DFT results

Task: estimate the r2SCAN+rVV10 result for SnTi₃O₈ (P2).
Answer: formation energy -3.01 eV atom⁻¹